Crystal	Symmetry	Case	Theory	Remark	Result
the aqueous cleavage of the Si-N bond of Si(OH)3-NHSiH3 (a cluster model of silicon nitride) by water	-	1 further explicit water, in pure water, associative path	r2SCAN-D4/SMD//B3LYP-D4	this method missed its lab check; in ωB97M-V/SMD it lies below a neighboring minimum, so is no barrier from that side	Gibbs free energy of TS2 (Si–N bond cleavage) relative to the separated reactants at 25 °C 23.0 kJ/mol
the reaction SiH3OC(CH3)(CHC(CH3)(O))* → SiH2OC(CH3)(CHC(CH3)(O))* + H* on Ir(100)	-	-	r2SCAN+rVV10//rev-vdW-DF2	the same calculation in rev-vdW-DF2 missed its lab check; it probably has a faster way to split; the saddle is mainly another motion than the bond's breaking	transition-state level on the energy profile, with the gas-phase reactant as zero -2.45 eV
bare Pd(111) surface	-	surface Pd atom (bonded to H and 9 Pd; level with the adsorbate-free surface's top heavy atom; one of 3 alike) beside adsorbed atomic H, at a coverage of 0.95/nm²	RPBE ΔSCF on r2SCAN+rVV10 geometries	-	BE(Pd 3d5/2) relative to the Fermi edge with single-line experimental calibration 335.03 eV; ΔE_B(Pd 3d5/2) relative to the substrate line -0.06 eV
O interstitial in amorphous Ga-Zn-O (Ga:Zn = 1:2)	-	at a site where it rests at charge 0 as a peroxide ion, with O bonded to Zn at 1.96 Å, Ga at 1.98 Å, and O bonded to Ga at 1.89 Å, Zn at 2.08 Å, Fermi level at the conduction band minimum, against ½O2	HISS	a learned potential made the glass; not checked against measurements, and a related check on crystals missed; one site in one model	defect formation energy, q = 0 1.14 eV; defect formation energy, q = -2 -3.08 eV
GeS2 glass	-	one H2O molecule, guest in the most stable position of one cell, its centre 1.95 Å from the nearest atom of the empty glass, nearest guest–host pair O–Ge at 1.94 Å	r2SCAN on r2SCAN+rVV10 geometries	not checked against measurements; a learned potential made the glass; bonds of the glass change	gas insertion energy E_ins (w.r.t. the free gas, negative for binding) -0.65 eV
uncovered (10-10) face of ZnO in the wurtzite structure	-	reaction InMe3 → InMe2* + Me* (dissociative adsorption), 1.34 nm² slab cell	ωB97M-V//r2SCAN+rVV10	not checked against measurements	reactant adsorption energy (negative if bound) -1.85 eV; energy of the product relative to the separated reactants -1.99 eV
4H-SiC	P63mc	Ga on Si's site next to Ti on Si's site, 4H polytype, charge 0, spin 1/2, on the hexagonal site of Si and the quasi-cubic site of Si, about Cs symmetry, nucleus: Ga with 4 C at 1.98 to 2.05 Å, part of the defect, 2.02 Å from the atom with the most spin	DFT-HSE06	probably depends on the cell's size; the isotropic part lacks core polarization	smallest-magnitude principal value of the ⁶⁹Ga hyperfine tensor -83.2 MHz; gallium-69 hyperfine parameter along the principal axis of second-strongest coupling -159 MHz; largest-magnitude principal value of the ⁶⁹Ga hyperfine tensor -161 MHz
a-In-Zn-O (cation ratio In:Zn = 1:2)	-	O atom (bonded to 1 In and 3 Zn; 3.23 Å from the defect) at an O vacancy with one H 2.6 Å away (charge -1; as H on metal; the missing O was bonded to 2 In and 1 Zn; the metals nearest to the vacant site are Zn at 1.7 Å, In at 1.7 Å, In at 1.9 Å, In at 3.2 Å and Zn at 3.7 Å)	LAK on r2SCAN geometries	such values missed their lab check; a learned potential made the glass; metals trap two of the electrons, and in HSE06 such forms are almost never as stable as charge +1	NQCC C_Q for ¹⁷O 2.23 MHz
amorphous indium gallium zinc oxide with an atomic ratio of In:Ga:Zn = 1:3:2	-	O atom (bonded to 1 In, 1 Ga and 2 Zn; 3.63 Å from the defect) at an O vacancy holding one H (charge +1; as H on metal; the missing O was bonded to 2 Ga and 2 Zn; nearest metals Zn at 1.7 Å, Ga at 1.9 Å, Ga at 2.3 Å, Zn at 2.4 Å and Ga at 3.4 Å)	DFT-r2SCAN	not checked against measurements; a learned potential made the glass; without the cell's charged background, about 0.2 eV higher per unit of positive charge; with the core hole its sign may differ	initial-state O 1s core-level shift (CLS) from the mean O binding energy in the defect-free film 0.05 eV; initial-state oxygen 1s core-electron binding energy minus that of the same atom without the defect 0.39 eV
m-ZrO2	-	N–Nb defect pair (N(O)–Nb(Zr)), charge -1, spin 1/2, on the O site with 4 Zr at a mean 2.21 Å, about C1 symmetry, nucleus: Zr with 6 O at 2.07 to 2.31 Å and 1 N at 2.19 Å, 3.34 Å from the atom with the most spin	PBEsol on HSE06 geometries	hardly checked against measurements for such a metal; the isotropic part is numerically unsure by about 3 MHz; the isotropic part lacks core polarization	isotropic hyperfine parameter a for zirconium-91 -2.33 MHz
reactant complex of the gas-phase abstraction Cu(P(CH3)3)(acac) + Cl → Cu(CH3C(O)CHC(CH2)O)(P(CH3)3) + HCl	-	doublet; acac: acetylacetonate	ωB97M-V//ωB97X-D3(BJ)	not checked against measurements	298 K enthalpy referenced to the isolated reactants -228.8 kJ/mol
Mo(C6H6)2 adsorbate on Mo3Si(110), Si-terminated	-	-	r2SCAN+rVV10//rev-vdW-DF2	the same calculation in rev-vdW-DF2 missed its lab check on binding energies	harmonic Gibbs free energy of adsorption at 10 Pa and 200 °C 0.18 eV
amorphous HfAl2O5	-	reaction Hf-O + H2 → Hf-H + H-O of one molecule with one Hf-O bond, lowest found in a search over such bonds	r2SCAN+rVV10	barely checked against measurements; a learned potential made the glass; probably about 0.2 eV too low, to judge by coupled cluster on molecules; the search is unsure in glasses with a metal; the attacked bond doesn't fully break	transition state energy E_TS (referenced to the free gas and pristine glass) 1.30 eV
zinc-blende GaAs	-	Si–Zn defect pair (Si(Ga)–Zn(Ga)), charge 0, atom: Zn with 4 As at 2.43 to 2.48 Å, part of the defect	DFT-r2SCAN	-	ground-state Bader charge of Zn 0.56 e
β-Si3N4	-	vacancy–H defect pair (V(Si)–H(i)), net spin moment: 1 μB for charge -2, 0 μB for charge -3	HISS + one-dimensional multiphonon theory with HSE06 coupling	one charge is never the lowest (negative U); from an extrapolated curve; other routes probably dominate; such values missed their lab check badly, and real capture can be far faster	hole capture cross section by direct multiphonon emission at room temperature for the defect in charge state -3 3.5e-21 cm²
amorphous indium gallium zinc oxide with an atomic ratio of In:Ga:Zn = 1:2:1	-	O atom (bonded to 2 Ga and 1 Zn; 3.25 Å from the defect) at an O vacancy holding one H (charge -1; as H on metal; the missing O was bonded to 1 In, 1 Ga and 1 Zn; nearest metals In at 1.6 Å, Zn at 1.9 Å, Ga at 2.1 Å, Ga at 3.1 Å and Ga at 3.3 Å)	DFT-r2SCAN	such values missed their lab check; a learned potential made the glass; it may ionize in a larger cell; metals trap two of the electrons, and in HSE06 such forms are almost never as stable as charge +1; includes a lasting rearrangement of the glass	NQCC C_Q for ¹⁷O 5.31 MHz; electric-field-gradient (EFG) asymmetry η 0.04
α-cristobalite SiO2(101) slab bearing 4.9 single silanols (≡Si-OH) per square nanometer of surface	-	band of the Si-O stretch of OH bonded to Hf and Si (one mode per cell) at the reacting site after the step O-HfI3* + NH3 → O-HfI2(NH2)* + HI (earlier: HfI4 binds at O-H and loses I as HI), lateral cell size 1.6 nm²	DFT-PBEsol	another conformer than in r2SCAN+rVV10; the product may have lower forms	mean internuclear distance r of the bonds taking part in the stretch 1.682 Å
a-In-Zn-O (cation ratio In:Zn = 2:1)	-	O atom (bonded to 2 In and 2 Zn at 1.96 to 2.20 Å), defect-free quenched configuration #5	r2SCAN with semicore states	such values missed their lab check; a learned potential made the glass; the sign means little, as η is near 1	NQCC C_Q for ¹⁷O 1.92 MHz
ordered ZnSe0.25S0.75	P-43m	Sc replacing Zn (Sc(Zn)), ordered alloy	r2SCAN with HSE06 band edges + a polaron self-interaction correction	this method missed its lab check on levels	zero-phonon transition energy for hole capture by the q = 0 defect 2.53 eV; lattice relaxation energy for hole capture by the 0 charge state 0.35 eV; mean phonon energy ħω for hole capture at q = 0 33 meV; lower bound on the Huang–Rhys factor S for hole capture in charge state 0 10.5; ΔE_b (classical, nonradiative hole capture, q = 0) 3.39 eV; luminescence band width at room temperature for capture of a hole by the defect with charge 0 0.34 eV
h-BN	P6_3/mmc	Be–C defect pair (Be(B)–C(B)), at the measured lattice, charge -1, spin 1/2, about Cs symmetry, nucleus: N with 1 C at 1.40 Å and 2 B at 1.44 to 1.46 Å, 1.4 Å from the atom with the most spin	PBEsol on HSE06 geometries	-	isotropic ¹⁴N hfcc -5.39 MHz; nitrogen-14 anisotropic hyperfine parameter (A∥ − a)/2 0.60 MHz; quadrupolar coupling constant C_Q for nitrogen-14 1.81 MHz; spin-up minus spin-down electron count in the atom's Voronoi cell 0.021 electrons
cristobalite-like GeSe2	I-42d	Pd interstitial (Pd(i))	G0W0 from r2SCAN + r2SCAN+rVV10 relaxation energies	a lower state may be missing; less sure for a partly filled d or f shell; a charge may not be stable; not converged with the cell's size; not checked against measurements	trap level E_t − E_v (+2/+1) 0.11 eV
H3O⁺-assisted hydrolysis of In(OH)2(H2O)–AsH2 (a cluster mimicking InAs) at the In–As bond in water	-	microsolvated by 6 additional H2O, c(etchant) = 1 mol/L, bond hydrolysis	ωB97M-V/SMD//B3LYP-D4	this method missed its lab check; the vibrations don't confirm a saddle; includes the metal's uptake of water; the metal may hold too few waters	second-step (In–As bond scission) transition-state electronic energy relative to the reactants at infinite separation -65.7 kJ/mol
reaction 5 Sc(MeCp)3(g) + 9/2 SiCl4(g) → Sc5Si3(s) + 15 cyclo[C(CH2)CHCHCHCH](g) + 3/2 SiCl2(g) + 15 HCl(g)	-	-	RPBE//rev-vdW-DF2	this method missed its lab check, putting depositions too far uphill	ZPE-uncorrected reaction energy (electronic energies only) 36.64 eV; ΔG at 200 °C with each gas at 1 bar 17.99 eV; ΔG at 300 °C with each gas at 1 bar 14.65 eV; ΔG at 400 °C with each gas at 1 bar 11.30 eV
TS3 structure on the Si–O cleavage pathway of Si(OH)2F-OSiH3 (a molecular model of SiO2) reacting with H3PO4 in water	-	6 further explicit waters, etchant at 1 mol/L, associative path; at this point: Si-O breaks	ωB97M-V/SMD//B3LYP-D4	-	Si(central)–O(leaving) Wiberg index 0.18; central Si atomic charge (IAO) 1.96 e; IAO charge on the leaving O -0.88 e